Ti3Co2Pt (P4/mmm, tetragonal)
functional: DFT-r2SCAN
⟨V_Bader⟩(Ti): 9.9 Å^3
⟨V_Bader⟩(Co): 16.9 Å^3
⟨V_Bader⟩(Pt): 21.7 Å^3

RbPa(PO4)2 (P-3, trigonal)
functional: DFT-r2SCAN
⟨V_Bader⟩(Rb): 28.9 Å^3
⟨V_Bader⟩(Pa): 15.8 Å^3
⟨V_Bader⟩(P): 3.0 Å^3
⟨V_Bader⟩(O): 18.2 Å^3